DFT results

## aqueous oxidation of the Si-H bond of SiH(SiH3)2-H (a cluster model of silicon) by H2O2 with HF, 3 additional explicit water molecules, 1 M preassociated etchant, single-step oxidation
ωB97M-V/SMD//B3LYP-D4 results
remark: this method missed its lab check; B3LYP-D4 and ωB97M-V disagree, so the saddle may be misplaced; probably too high, as this functional overestimates saddles with a long O-O bond
Gibbs energy of activation at 25 °C taken as the largest increase from the reactants or any preceding minimum: 166.0 kJ mol⁻¹
common logarithm of the transition-state theory (TST) rate per bond per second with 1 molar pre-associated etchant at 25 °C: -16.3